Computed values

harmonic transition-state theory on RPBE//rev-vdW-DF2 predicts that dissociation of adsorbed SiHCl3 into SiHCl2* and Cl* on Ni-terminated δ-Ni2Si(100) (lattice parameters b < a < c) bearing 13.4 Si atoms per nm² (1.05 nm² surface supercell) (remark: the surface itself rearranges) has a log10 of the reverse rate constant in s⁻¹ at 300 °C, per site at unit coverages of -5.2. DFT-r2SCAN gives the recoil ejection of Hf from the surface of rearranged form of bare monoclinic HfO2(001), then modified (added HCl: 0.9 per nm²) (Hf launched straight out along the surface normal, 5×Hf-O + 1×Hf-Cl bonds, 1.97 Å under the highest atom, A = 1.06 nm², T = 0 K) a mean length of its Hf-O bonds to the surface before the kick of 2.09 Å, a r(Hf–Cl) of the bond to the substrate prior to the kick of 2.56 Å, a q_Bader of the kicked Hf (before the kick) of 2.57 e, an average net atomic charge (Bader) per Cl atom bonded to it before the recoil is applied of -0.71 e and an average net atomic charge (Bader) per O atom bonded to it before the recoil is applied of -1.28 e. PBEsol ΔSCF on r2SCAN+rVV10 geometries gives a surface Si atom (bonded to 3 Si, and to C of the adsorbate; 1.9 Å below the adsorbate-free surface's top heavy atom) beside reacted Hf(MeCp)2Me(OMe) (split into C13H17ClHfO (with Cl from the slab, with no bond to the surface) and CH3 (on Si)) on Cl/Si(100)-(2×1) (1 ML, one Cl per dimer atom) (adsorbate coverage of 0.42 per nm²) (remark: its lab check passed, but had no case like this; other products may be lower) a Si 2p3/2 BE (vs. E_vac of the adsorbate-free surface, one-point calibration to experiment) of 105.08 eV and a ΔE_B(Si 2p3/2) relative to the substrate line of 0.07 eV. PBEsol on HSE06 geometries gives an O vacancy with added N (charge +5; 2.8 Å into the amorphous InGaZnO4 from the interface; nearest its centre are N at 0.0 Å, O at 1.2 Å and O at 1.2 Å) in a stack of amorphous SiO2 on an amorphous InGaZnO4 substrate (structural model 2) (remark: atoms' shifts narrowly missed their lab check; one small model of the interface; includes a wider rearrangement of the stack; an unsure alignment; atoms move off their sites; the defect has rebonded away from its first site) a defect-induced initial-state O 1s binding-energy shift for one atom 1.2 Å from the defect center (lower-valued of 2 site types at that distance) of 2.99 eV, a defect-induced O 1s core-level binding energy shift (initial-state approximation, single atom at 1.2 Å from the defect centre, higher-valued of 2 groups there) of 3.54 eV, a defect-induced initial-state In 3d core-level shift for one atom 2.3 Å from the defect center of 1.07 eV, a defect-induced initial-state Zn 2p core-level shift for one atom 2.7 Å from the defect center of 1.33 eV, a defect-induced initial-state Ga 2p core-level shift for one atom 2.7 Å from the defect center of 0.99 eV and a defect-induced initial-state O 1s binding-energy shift for one atom 2.8 Å from the defect center (lower-valued of 2 site types at that distance) of 0.69 eV. LC-ωPBE-D3(BJ)/SMD//B3LYP-D4 predicts that H3PO4-mediated Ti–O bond scission in the TiO2 model cluster Ti(OH)2F-OTi(OH)3 in water (3 extra explicit H2O, [etchant] = 1 M, incoming ligand coordinates to the metal first) (remark: this method missed its lab check; the vibrations don't confirm a saddle; the metal has fewer neighbors than in many solids, so may react far more easily than its film; the metal may hold too few waters; ωB97M-V's barriers on metals are below measured ones; forms with a further bridge, which can be much lower, were left out) has a Gibbs free energy barrier at 25 °C (largest rise from the reactants or any preceding minimum) of 49.1 kJ mol⁻¹. r2SCAN+rVV10//rev-vdW-DF2 predicts that the reaction Ni(CO)4* → Ni(CO)3* + CO* on Ni/Si-terminated NiSi(111) precovered with 2.6 N(CH3)2 per nm² (1.16 nm² surface supercell) (remark: the same calculation in rev-vdW-DF2 missed its lab check on clean surfaces' barriers; the layer rearranges into a higher form than its reference, and a lower one may exist; it binds differently on the clean surface; the clean surface's value is doubtful) has a change in apparent activation energy relative to the clean surface, both measured from the gas phase of 0.99 eV. DFT-r2SCAN gives a Ga atom (bonded to 4 O; 3.45 Å from the defect) at interstitial H (charge -1; as a hydroxyl; nearest metals Ga at 2.6 Å, Ga at 2.7 Å, In at 2.9 Å, Ga at 3.0 Å and Ga at 3.4 Å) in amorphous InGaZnO4 (a-InGaZnO4) (remark: such values missed their lab check; a learned potential made the glass; metals trap two of the electrons, and in HSE06 such forms are almost never as stable as charge +1; includes a lasting rearrangement of the glass) a nuclear quadrupole coupling constant C_Q of ⁷¹Ga of 29.4 MHz and an EFG tensor asymmetry of 0.73. optB88-vdW//rev-vdW-DF2 predicts that the dissociation of adsorbed SiH2Cl2 into adsorbed SiH2Cl and adsorbed Cl on the Si-terminated (011) surface of IrSi (b < a < c setting) precovered with 7.6 Si per nm² (1.57 nm² surface supercell) (remark: the same calculation in rev-vdW-DF2 missed its lab check on clean surfaces' barriers) has an activation barrier relative to the adsorbed reactant of 0.51 eV and a TS energy vs. gas-phase reactant of 0.00 eV. HISS predicts that the Li_{i}–N_{O} pair in low quartz (silica) (total magnetization (μB): 1 for q = +1, 0 for q = 0) (remark: such values missed their lab check) has a vertical emission energy for radiative electron capture at charge state +1 of 4.43 eV, a vertical excitation energy from the defect level to the CBM, initial charge state 0 of 7.32 eV, a vertical emission energy for radiative hole capture at charge state 0 of 1.66 eV and a vertical valence-band-to-defect transition energy, initial charge +1 of 4.54 eV. DFT-r2SCAN predicts that a Zn atom (with a share of the trapped electrons; neighbours O at 1.97, 2.09 and 2.22 Å; nearest metal Zn at 2.39 Å; 3.76 Å from the defect) at interstitial H (charge -1; as a hydroxyl; nearest metals Ga at 2.4 Å, Zn at 2.5 Å, Zn at 3.1 Å, Ga at 3.1 Å and Zn at 3.2 Å) in amorphous Ga-Zn mixed oxide with a molar Ga-to-Zn ratio of 2:1 (remark: not checked against measurements; a learned potential made the glass; it may ionize in a larger cell; metals trap two of the electrons; without the cell's charged background, about 0.2 eV higher per unit of positive charge; with the core hole its sign may differ) has a ΔE_B(Zn 1s, initial state) with respect to the pristine-film Zn average of 0.41 eV and a Zn 1s binding energy shift in the initial-state approximation, relative to the same atom without the defect of 0.14 eV. ωB97M-V/C-PCM//B3LYP-D4 gives the aqueous cleavage of the Ge-H bond of Ge(GeH3)3-H (a cluster model of germanium) by F⁻ with NH4⁺ (1 M pre-complexed etchant, +3 explicit H2O, direct reaction, no adduct formed) (remark: this method missed its lab check; ωB97M-V's barriers for Ge and SiGe are far above those from measured etch rates) a Gibbs free energy barrier at 25 °C (largest rise from the reactants or any preceding minimum) of 158.8 kJ mol⁻¹ and a log10 of the reaction rate per bond in 1/s from the Eyring equation at 25 °C with the preassociated etchant complex at 1 M of -15.0. DFT-r2SCAN predicts that an O atom (bonded to 3 Zn; 3.89 Å from the defect) at interstitial H (charge -1; as H on metal; nearest metals Zn at 1.6 Å, Zn at 1.7 Å, Zn at 2.9 Å, Zn at 3.1 Å and Ga at 3.2 Å) in amorphous Ga-Zn oxide (Ga:Zn = 1:2) (remark: such values missed their lab check; a learned potential made the glass; usually not the lowest form at this charge) has a C_Q(¹⁷O) of 4.80 MHz and an EFG tensor asymmetry of 0.76. rev-vdW-DF2 gives the reaction Ru(Me-amd)2(CO)2(g) + 1/2 O2(g) → Ru(s) + 2 CH3NC(CH3)NCH2(g) + 2 CO(g) + H2O(g) (Me-amd: N,N'-dimethylacetamidinate) (remark: this method missed its lab check, putting depositions too far uphill) a reaction energy without zero-point or thermal corrections of 2.21 eV, a Gibbs free energy of reaction at 200 °C and 1 bar partial pressure of each gas of -0.62 eV, a Gibbs free energy of reaction at 300 °C and 1 bar partial pressure of each gas of -1.15 eV and a Gibbs free energy of reaction at 400 °C and 1 bar partial pressure of each gas of -1.67 eV. harmonic transition-state theory on RPBE//rev-vdW-DF2 gives the reaction SiH2Br2* → SiH2Br* + Br* on Si/Ti-terminated C54-TiSi2(131) (axes a < b < c) (remark: it probably has a faster way to split) a log10 of the reverse rate constant in s⁻¹ at 300 °C, per site at unit coverages of 1.4 and a log10 of the fraction of gas-phase collisions with the surface that lead to reaction at 300 °C of 0.0. DFT-r2SCAN gives the point defect Br_{i} in WC (tungsten carbide) in P-6m2, #187 (other low-energy position, Br in place of a host C pushed off-site, Br neighbors W ×6 and C ×9, Br offset 0.07 Å from the nearest regular C lattice site) (remark: not checked against measurements; the small cell strains the interstitial, raising its energy) a ΔE without ZPE vs. the lowest-energy r2SCAN site (Br next to 6 W and 9 C, host C off-lattice) of 0.13 eV. r2SCAN+rVV10 predicts that the band of the rock of CH3 bonded to Si (mixed with the antisymmetric Si-C stretch of CH3 bonded to Si; the 2nd highest in wavenumber of 3 such; 2 modes per cell) at the reacting site after the step O-H* + SiMe3(NMe2) → O-SiMe3* + HNMe2 on (0001) face of 4H-SiC with each surface silicon capped by a single OH group (1.0 nm² supercell) (remark: not checked against measurements; an idealized termination; the product may have lower forms) has an infrared intensity per cell for polarization perpendicular to the surface of 1.6 km/mol. HISS predicts that vanadium (V, which isn't a vacancy) on Ti's site in tetragonal SrTiO3 in I4/mcm (net spin 1 μB at charge 0 and 2 μB at charge -1) (remark: the carrier changes its orbital on the way; depends on the cell's size; may include a distortion of the host itself; such barriers missed their lab check, and real ones can be far lower) has an electron capture barrier E_b (classical, CCD, initial charge state q = 0) of 0.00 eV, a Marcus electron-capture barrier, q = 0 of 0.00 eV and a Marcus barrier height for hole trapping at the defect with charge -1 of 0.42 eV. optB88-vdW//rev-vdW-DF2 gives the reaction dmap* → CH3N(CH3)CH2C(CH3)O* + H* on Al/Cu-terminated θ-CuAl2(101) (dmap: 1-dimethylamino-2-propoxide) (remark: not checked against measurements) a surface reaction energy ΔE, each adsorbate in its own cell of 0.79 eV. DFT-PBEsol gives disorder due to antisite defects in PtAl2 (platinum dialuminide) in Fm-3m, #225 (degree of long-range order η = 0.00, 1 for perfect order, 0 for a random alloy) (remark: the lattice partly rebuilt itself on relaxing; a cell changed shape, which a film might not allow) a mass density of 8.51 g/cc and a volume change relative to the perfect crystal with the same number of lattice sites (uncertainty at least 0.5 percentage points) of -5.1 %. DFT-HSE06 predicts that the V_{Ga}–Sc_{Ga} pair in 3C-gallium phosphide (most stable configuration on the diffusion path) (remark: a rival form or path lies close; not checked against measurements) has a lowest eigenvalue of the elastic dipole tensor in charge state -3, with the Fermi level at the VBM (positive for lattice expansion) of -2.5 eV, a middle eigenvalue of the elastic dipole tensor, charge state -3, E_F at the valence band maximum (positive for lattice expansion) of 0.1 eV and a largest principal value of the elastic dipole tensor in charge state -3 with the Fermi level at the VBM (positive for lattice expansion) of 0.3 eV. DFT-r2SCAN predicts that an O atom (bonded to 3 In and 1 Ga at 2.09 to 2.40 Å) in amorphous In-Ga oxide (In:Ga = 1:2) (defect-free, quenched sample 7) (remark: such values missed their lab check; a learned potential made the glass) has a C_Q(¹⁷O) of 3.70 MHz and an EFG tensor asymmetry of 0.07. binary-encounter-Bethe (BEB) theory on G0W0 levels//ωB97X-D3(BJ) predicts that gaseous CF3CH2OH (name: 2,2,2-trifluoroethanol) (remark: not checked against measurements) has an E(σ_max) for electron-impact ionization of 106 eV. PBEsol on HSE06 geometries gives the point defect Co_{i} in α-alumina in R-3c, #167 (charge 0, spin 1/2, about C1 symmetry, nucleus: O with 4 Al at 1.82 to 2.22 Å and 1 Co at 1.97 Å, 1.97 Å from the atom with the most spin) (remark: this charge is never the stable one) an isotropic part of the ¹⁷O hyperfine tensor of -9.21 MHz, an electron–nuclear dipolar coupling constant T for ¹⁷O (A∥ = A_iso + 2T) of -5.44 MHz, an e²qQ/h for ¹⁷O of 1.10 MHz and a Voronoi spin population of the atom of 0.024 electrons. RPBE//rev-vdW-DF2 gives the reaction Rh(EtCp)(chd)* + H* → Rh(chd)* + EtCpH* on Rh(111) precovered with 10.2 H per nm² (1.57 nm² cell, EtCpH: 1-ethylcyclopentadiene, chd: 1,3-cyclohexadiene) (remark: the path may rise further; only an estimate, as no saddle converged) an activation energy relative to the separately adsorbed reactants of 1.18 eV. HSE06 on r2SCAN+rVV10 geometries gives layered hexagonal phase of AlN containing zinc at 8.33% and zirconium at 8.33% of the cation sites, constrained to stay flat (in-plane cell vectors of the wurtzite phase's (0001) plane scaled by +1% biaxial strain, one special quasi-random Al40Zn4Zr4N48 cell) (remark: this method missed its lab check) a calculated band-gap energy (counting any defect levels) of 2.9 eV. HSE06 on r2SCAN geometries predicts that an O atom (bonded to 1 In and 3 Zn at 1.95 to 2.05 Å) in amorphous In-Zn mixed oxide with a molar In-to-Zn ratio of 1:5 (non-defective cell, melt-quench realization 6) (remark: such values missed their lab check; a learned potential made the glass) has a C_Q(¹⁷O) of -3.71 MHz. B3LYP-D4/C-PCM gives the fourth intermediate in the aqueous cleavage of the Si-O bond of SiF3-OZr(OH)3 (a cluster model of a silicate of Zr) by HF (3 further explicit waters, etchant at 1 mol/L, associative path; at this point: adduct) a distance between the central Si and the leaving O of 1.844 Å. r2SCAN+rVV10//rev-vdW-DF2 gives the dissociation of adsorbed CH2NH2 into adsorbed CH2NH and H on the Si/Ti-terminated Ti5Si3(0001) surface (remark: the same calculation in rev-vdW-DF2 missed its lab check; run without spin, with rev-vdW-DF2's change with spin added; the program warned about an electronic state) an activation barrier relative to the adsorbed reactant of 1.33 eV. ωB97X-D3(BJ) gives the transition state for the gas-phase protolysis reaction AlHCl2 + H2 → AlH2Cl + HCl (on the S = 0 spin surface) an imag. freq. (abs. value) of 708 cm-1, an aluminum–hydrogen interatomic distance for the additional bond joining the reactants of 1.96 Å, a Mayer bond order for the additional inter-reactant Al-H bond of 0.15 and a Hirshfeld charge of the first reactant fragment of 0.01 e. harmonic transition-state theory on RPBE//rev-vdW-DF2 gives the reaction SiH2I2* → SiHI2* + H* on Si-terminated PtSi(011) (axes b < a < c) precovered with 6.3 Cl per nm² (1.58 nm² cell) (remark: the surface itself rearranges) a log10 of the reverse rate constant in s⁻¹ at 300 °C, per site at unit coverages of 3.8 and a decadic logarithm of the reactive sticking coefficient at 300 °C in the absence of blocking by the layer of -30.1. LAK on r2SCAN geometries gives an In atom (bonded to 5 O; 3.76 Å from the defect) at an O vacancy with one H 2.1 Å away (charge -1; as H on metal; the missing O was bonded to 2 Ga and 1 Zn; the metals nearest to the vacant site are Ga at 1.6 Å, Zn at 1.9 Å, Ga at 1.9 Å, Ga at 2.7 Å and Zn at 3.4 Å) in amorphous In-Ga-Zn oxide (In:Ga:Zn = 2:1:1) (remark: such values missed their lab check, which had only other elements; a learned potential made the glass; it may ionize in a larger cell; metals trap two of the electrons, and in HSE06 such forms are almost never as stable as charge +1) a C_Q(¹¹⁵In) of 348 MHz. r2SCAN+rVV10 predicts that the reaction 2 Sb (top layer) → Sb2(g) + a dimer vacancy (desorption of a group V dimer) at the two atoms of one dimer (bare Sb and bare Sb) on adsorbate-free Sb-terminated Si(001) surface with 2×1 periodicity (surface cell area 2.36 nm²) (remark: for the first to leave a perfect terrace) has a zero-point energy correction to the reaction energy to the separated products of -0.07 eV.